Calculated properties

crystal	symmetry	system	method	remark	result
bare TiN(100)	-	MoO2Cl2 adsorbed on a full inhibitor layer of 3-hexyne (bound by hexyne → C6H9* + ½ H2; 2.8 per nm²), 1.78 nm² cell, gas at 10 Pa	transition-state theory on rev-vdW-DF2//r2SCAN+rVV10	not checked against measurements; its electronic state is in doubt; with estimated vibrations	log10 θeq of the intact molecule at 400 °C, neglecting reactions 0.0
dissociative ionization of gas-phase HfCl(OH)3 by electron impact to give Hf(OH)3⁺ + Cl + 2e⁻	-	-	B2GP-PLYP-D3(BJ)//ωB97X-D3(BJ)	not checked against measurements	thermodynamic energy threshold E_thr at 0 K 11.80 eV
OH-terminated SiO2(101) (α-cristobalite, single silanols, 4.9 OH nm⁻²)	-	etch step (*O)SiF3 + NH3(g) → *OH + SiF3(NH2)(g) (NH3 breaking the last Si-O back bond; once the site has reacted with 2 HF), 1.63 nm² supercell	RPBE//r2SCAN+rVV10	r2SCAN+rVV10 missed its lab check on barriers; a higher saddle may lie on the way; a lower path may exist	reaction barrier measured from the adsorbed initial state 1.29 eV; transition-state energy minus the sum of the isolated reactant energies 0.99 eV; reverse barrier height measured from the adsorbed product state 0.79 eV; largest forward energy span between any two states of the reaction profile, including desorption 1.29 eV
HCHO adsorbed on Si-terminated ZrSi2(021) (axes c < a < b)	-	-	detailed balance with unit sticking on rev-vdW-DF2	this method missed its lab check on binding energies	log10 of the desorption rate constant in s⁻¹ at 200 °C -2.2; log10 of the desorption rate constant in s⁻¹ at 300 °C 1.1; log10 of the desorption rate constant in s⁻¹ at 400 °C 3.4
diamond cubic elemental silicon	Fd-3m, cubic	lattice vacancy, minimum-energy configuration at every charge state	HSE06	the spin is unsure	ε(0/-) − Ev 0.80 eV; pressure derivative of the (0/-1) level position above the valence-band maximum 7 meV/GPa; d[EC − ε(0/-1)]/dP -25 meV/GPa
dissociative ionization of gas-phase CBr2I2 by electron impact to give CBr2I⁺ + I + 2e⁻	-	-	ωB97M-V//ωB97X-D3(BJ)	-	thermodynamic energy threshold E_thr at 0 K 9.27 eV
SiBr3CH3 adsorbate on (021)-oriented C49 TiSi2 terminated by its Si plane (lattice constants a < c < b)	-	-	r2SCAN+rVV10//rev-vdW-DF2	the same calculation in rev-vdW-DF2 missed its lab check	adsorption energy ΔE_ads (exothermic negative) -0.46 eV; formation energy relative to CH4(g), SiH4(g), HBr(g) and H2(g) -2.81 eV
amorphous Al2O3 with 7.2 OH per nm²	-	F atom (in a molecule with no bond to the surface; bonded to S; F-S 1.57 Å) of intact adsorbed SF4, coverage 0.90 per nm²	r2SCAN ΔSCF on r2SCAN+rVV10 geometries	not checked against measurements; one small patch, and a learned potential made the glass; the surface is metastable, as it has a lower form; partly dissociated, with a bond stretched by over 18%; at best metastable, as a reacted form is lower	initial-state part of the F 1s shift (relative to F bonded to S in gaseous SF4, 1.66 Å from its heavy neighbour) 2.37 eV
otherwise H-saturated Si(001)(2×1)	-	reaction GeH4(g) → GeH3* + H* (dissociative adsorption; GeH3 goes to the Ge atom and H to the Si atom) at the two atoms of one dimer (bare Si and bare Ge), surface cell area 2.36 nm²	transition-state theory on rev-vdW-DF2//r2SCAN+rVV10	r2SCAN+rVV10 missed its lab check on barriers	log10 of the rate constant in s⁻¹ from the adsorbed state at 800 °C 10.4; log10 of the rate constant in s⁻¹ from the adsorbed state at 1000 °C 10.7
La-substituted wurtzite Al0.83Sc0.17N (2.08% cation-site substitution)	-	no applied stress, one SQS realization with cell contents Al39Sc8LaN48	PBEsol	the same calculation in HSE06 missed its lab check	calculated band gap Eg (counting any defect levels) 3.27 eV
LaAuSb	P63/mmc, hexagonal	structure optimized with r2SCAN	r2SCAN + Boltzmann transport with a constant mean free path	this method missed its lab check; without dispersion, so weakly bound layers or chains may lie too far apart; its Fermi surface is small, so slight doping could change this greatly; the bands' parts of the mean Hall coefficient nearly cancel, so unequal scattering could change even its sign	1/(e·abs(mean RH)) at 295 K 0.0261 ×10²² cm⁻³; μ_Hall/ℓ (T = 295 K, MFP ℓ in nm) 6.74 cm2/V·s
baddeleyite-type hafnium(IV) oxide	-	Cu interstitial, charge +2, spin 1/2, about Ci symmetry, nucleus: Hf with 7 O at 2.04 to 2.20 Å, 2.96 Å from the atom with the most spin, mean of 2 alike	HSE06	hardly checked against measurements for such a metal; the isotropic part lacks core polarization	isotropic component of the ¹⁷⁷Hf hyperfine tensor -3.71 MHz; dipolar ¹⁷⁷Hf hyperfine coupling constant T (A∥ = a_iso + 2T) 0.14 MHz
bare W(110)	-	C atom (bonded to H and 2 C, and to W of the surface; C-C 1.43 to 1.47 Å, C-surface W 2.20 Å; one of 3 alike) of intact adsorbed benzene, coverage 0.88 per nm²	RPBE ΔSCF on r2SCAN+rVV10 geometries	not checked against measurements	core-level C 1s binding-energy shift (relative to C bonded to H and 2 C in gaseous C6H6, after adding the adsorbate-free surface's work function) -1.68 eV
V_O near the interface of SiO2 on Si0.75Ge0.25(001), Si0.75Ge0.25 lattice-matched in plane to Si	-	2.0 Å into the amorphous SiO2 from interface 1, total charge 0, reaction: Si-Si + H2O → Si-OH + H-Si	HSE06 + transition-state theory with a kT/h prefactor	one path at one site in one model; not checked against measurements	order of magnitude, log10(k/s⁻¹), of the forward rate with zero-point vibrational energy correction at 125 °C 1.1; order of magnitude, log10(k/s⁻¹), of the forward rate with zero-point vibrational energy correction at 400 °C 6.2; base-10 logarithm of the reverse rate constant (s⁻¹) including zero-point energy at 125 °C -14.2; base-10 logarithm of the reverse rate constant (s⁻¹) including zero-point energy at 400 °C -2.9
second intermediate in the aqueous cleavage of the Si-H bond of Si(SiH3)(OH)2-H (a cluster model of silicon) by F⁻	-	3 further explicit waters, etchant at 1 mol/L, associative path; at this point: with the bond broken and a new group on the center	B3LYP-D4/C-PCM	-	Si–H distance to the leaving group 3.775 angstrom; new Si–F bond length 1.626 angstrom; angle θ between the newly formed bond and the bond to the leaving group (LG) 175 °
free pair of neutral yttrium atoms	-	lowest-lying state found, unrestricted orbitals	scalar-relativistic CCSD(T)	unlike r2SCAN's	excess of α over β electrons at an interatomic distance of 1.8 Å 0.00; excess of α over β electrons at an interatomic distance of 2.4 Å 0.00